DFT results

Be1 Cu1 Si3 [P3m1, No. 156] by r2SCAN → mass per unit volume 3.29 g/cm³, signed distance to the hull of all other phases (positive above) 44 meV atom⁻¹, cohesive energy Ec 4.35 eV/atom, density of states at the Fermi level 0.11 per eV per atom
Ca1 Ge1 O6 Se1 [P-6c2, No. 188], temperature: 300 by Boltzmann equation in r2SCAN → r2SCAN BTE lattice thermal conductivity at 300 K, averaged over x, y and z 15.08 W m⁻¹ K⁻¹, lowest directional κL at 300 K (r2SCAN) 7.50 W m⁻¹ K⁻¹, lattice thermal conductivity anisotropy ratio κ_max/κ_min at 300 K (BTE, r2SCAN) 2.51, average phonon linewidth-to-frequency ratio at 300 K from the Boltzmann transport equation with r2SCAN 0.91 %, fraction of the phonon thermal conductivity carried by interband tunneling at 300 K (r2SCAN BTE) 2.01 %
Pb3BiNiNb3O13 [P31] by r2SCAN → mass per unit volume 7.68 g/cm³, signed distance to the hull of all other phases (positive above) 17 meV atom⁻¹, cohesive energy Ec 5.54 eV/atom
Hf1 Ni3 [Pm-3m, No. 221], (111) surface, spin-unpolarized by r2SCAN → surface energy per unit area 2.15 J m-2
B2 Ge1 Mo5 [I4/mcm, No. 140] by isotropic Eliashberg theory in r2SCAN → isotropic Eliashberg Tc 8.4 K
F1 Mg3 N3 Ta1 [Pm-3m, No. 221] by r2SCAN → shear modulus G 143 GPa, E 347 GPa
H9 K2 Na1 Ni3 [R-3m, No. 166] by r2SCAN → formation enthalpy -0.22 eV/atom
Ca1 Ga8 Sr2 [Immm, No. 71], (101) surface by r2SCAN → electron work function 2.90 eV
ScCuGe [P-62m], spin-orbit: if heavy by isotropic Eliashberg theory in r2SCAN → r2SCAN superconducting transition temperature from isotropic Eliashberg theory including any spin-orbit correction 0.0 K
Hf2 O3 Se1 [P2₁, No. 4], gap: HSE06, wavelength: 589, thickness: 500 by r2SCAN+rVV10 with independent particles and HSE06's gap, at long wavelengths → zero-frequency IPA refractive index n(0) 2.38, independent-particle birefringence Δn in the long-wavelength limit 0.099
wurtzite AlSb [P63mc] by HSE06 → magnetic moment per atom 0.00 Bohr magnetons per atom
Mo1 O2 Zn1 [P4₂/mmc, No. 131], temperature: 300 by r2SCAN+U (remark: without scattering by spins) → largest principal value of the r2SCAN+U BTE lattice thermal conductivity tensor at 300 K 18.90 W m⁻¹ K⁻¹, average lattice thermal conductivity of the isotopically pure crystal at 300 K (BTE, r2SCAN+U) 20.13 W m⁻¹ K⁻¹, lattice thermal conductivity along the a axis at 300 K from the Boltzmann transport equation with r2SCAN+U 18.90 W m⁻¹ K⁻¹, b-axis κL at 300 K from the phonon BTE with r2SCAN+U 18.90 W m⁻¹ K⁻¹, r²SCAN+U Boltzmann transport lattice thermal conductivity κ_lat along [001] at 300 K 18.61 W m⁻¹ K⁻¹
ZnPt3O4 [P-43n] by r2SCAN → mean atomic volume 11.8 Å^3/atom
C2 Mg1 Mn1 O6 [R-3, No. 148] by r2SCAN+U → mean atomic volume 9.8 Å^3/atom
Hf1 O6 Te2 [P2₁/c, No. 14] by r2SCAN+rVV10 → mass per unit volume 5.45 g/cm³, cohesive energy Ec 5.18 eV/atom
B2 Cu2 Pt4 S10 Si1 [Pmna, No. 53] by HSE06 → theoretical Eg 1.63 eV
Se2 Sn3 Te1 [Pnma, No. 62], temperature: 300 by Boltzmann equation in r2SCAN+rVV10 → r2SCAN BTE lattice thermal conductivity at 300 K, averaged over x, y and z 1.08 W m⁻¹ K⁻¹, worst-direction phonon thermal conductivity kph at 300 K (Boltzmann transport, r2SCAN) 0.70 W m⁻¹ K⁻¹, lattice thermal conductivity anisotropy ratio κ_max/κ_min at 300 K (BTE, r2SCAN) 2.29, average phonon linewidth-to-frequency ratio at 300 K from the Boltzmann transport equation with r2SCAN 2.02 %, fraction of the phonon thermal conductivity carried by interband tunneling at 300 K (r2SCAN BTE) 12.80 %
Al3 Be2 Mn2 Rh5 Se16 [P2, No. 3] by r2SCAN → magnetic moment per atom 0.00 Bohr magnetons per atom
MgSn2O5 [P-1] by HSE06 → magnetic moment per atom 0.00 Bohr magnetons per atom
ordered Cd₀.₅Zn₀.₅Sb₂ [P2₁2₁2₁, No. 19], temperature: 600, bands: hse06, carriers: electrons, doping: 19 by strained cells' levels (r2SCAN, without spin-orbit coupling) → deformation potential Ξ of the conduction band 1.4 eV
K1 La1 O8 W2 [I-4, No. 82] by HSE06 → theoretical direct band gap 5.72 eV
BaCuScTe3 [Cmcm] by r2SCAN → mean atomic volume 29.6 Å^3/atom
Bi3 Po2 Te2 [R-3m, No. 166] by r2SCAN → lowest principal value of ρe-ph at 300 K from the r2SCAN functional 61.70 μΩ·cm, resistivity anisotropy ρ_max/ρ_min (r2SCAN) 1.93, ρph(77 K) from Ziman's formula with r2SCAN 17.31 μΩ·cm, temperature coefficient of the phonon-limited resistivity at 300 K in r2SCAN 0.338 % per K, Drude relaxation time at 300 K (r2SCAN) 4.1 fs, ħω_p (r²SCAN) 4.01 eV
C2 Hf4 N5 Na1 Y2 [R-3m, No. 166], temperature: 300 by Boltzmann equation in the hybrid HSE06 → average lattice thermal conductivity at 300 K from the Boltzmann transport equation (HSE06) 14.72 W m⁻¹ K⁻¹, κL along the lowest-κL direction (HSE06, 300 K) 3.38 W m⁻¹ K⁻¹, lattice thermal conductivity anisotropy κ_max/κ_min at 300 K (HSE06) 6, average frequency-normalised phonon broadening at 300 K at the HSE06 level 1.0 %, coherence fraction κC/κL at 300 K (HSE06, BTE) 1.81 %
Ba3Sc2IrO9 [Immm] by PBEsol+U, on the structure from r2SCAN → electronic part of the relative permittivity (εel) 8.21
Ge3 Mn1 Ni2 [Pnma, No. 62] by r2SCAN → magnetic moment per atom 0.00 Bohr magnetons per atom
I2 Mg1 Sb2 [R-3m, No. 166] by r2SCAN+rVV10 → mass per unit volume 4.88 g/cm³, signed distance to the hull of all other phases (positive above) 40 meV atom⁻¹, cohesive energy Ec 2.76 eV/atom
Ag1 B3 Mg2 [P-3m1, No. 164] by phonons alone in r2SCAN, at 300 K → r2SCAN electron mean free path at 300 K 16.3 nm
half-Heusler LiAuSb by r2SCAN → formation enthalpy -0.50 eV/atom
B6 Os1 Re1 Ru1 [Ama2, No. 40], (120) surface by r2SCAN → surface energy per unit area 2.96 J m-2
orthorhombic YF₃ [Pnma, No. 62], temperature: 300 by r2SCAN → largest eigenvalue of κ_lat (r2SCAN, phonon BTE, T = 300 K) 4.92 W m⁻¹ K⁻¹, average LTC at 300 K excluding isotope scattering, from r2SCAN Boltzmann transport calculations 4.31 W m⁻¹ K⁻¹, relative weight of four-phonon processes in the scattering of heat-conducting phonons at 300 K (r2SCAN Boltzmann transport) 7.0 %, phonon mean-free-path at a normalised accumulated thermal conductivity of 0.5 at 300 K (Peierls–Boltzmann equation, r²SCAN) 11.0 nm, κph,a (300 K, r2SCAN BTE) 4.90 W m⁻¹ K⁻¹, b-axis κl at T = 300 K obtained by solving the BTE with the r²SCAN functional 4.92 W m⁻¹ K⁻¹
Al2 Au3 Cu1 Ga2 Te8 [P2, No. 3] by AMSET without the carriers' screening of phonons (r2SCAN's bands fitted to HSE06's, with spin-orbit coupling) → p-type carrier mobility at 900 K computed with AMSET 32 cm²/(V s), p-type PF_max (AMSET, 900 K) 18.3 μW/(cm K²), AMSET-predicted Seebeck coefficient α at nh = 10¹⁹ cm⁻³ and T = 900 K 402 μV K⁻¹, peak p-type ZT at 900 K with an assumed lattice thermal conductivity 1.04, hole drift mobility along the second-best axis at T = 900 K from AMSET 31 cm²/(V s), 1/τ_POP (holes, pure crystal, 900 K) 91.5 per ps